Calculated properties

crystal  symmetry  functional  remark  formation energy per atom [eV per atom]
Rh₃Ag intermetallic  #123  MACE-MPA-0 (machine-learned potential)  -  0.1
Li₃Zn₂ intermetallic  #166  RPBE  doubtful: it includes the strain energy of another functional's geometry  -0.1
Al4Sb3As  P-43m  PBEsol  -  -0.2
hafnium tantalum carbide HfTa₃C₄  #123  BLYP  -  -0.8